Computed values

Crystal	Space group	Case	Theory	Isotropic aggregate VS [km/s]	Debye characteristic temperature from elastic data [K]
orthorhombic Ca₂SiTe₄	#74	Imma configuration, 62% heteroatomic pairs	MACE-MPA-0 (machine-learned potential)	1.769	187.4
tetragonal Ni₅Pd	#123	-	DFT (PBEsol)	3.125	465.6